DFT results

Formula, System, Theory, Closest approach of the molecule's H to any surface Cl atom [Å], sum of the Bader net atomic charges over the adsorbed molecule [e]
β-phase Si3N4 (0001) facet with areal densities [Cl] = 6.0 nm⁻² and [NH] = 6.0 nm⁻², "butanethiol adsorbed, supercell area of 1.50 nm²", r2SCAN+rVV10, 2.80, 0.00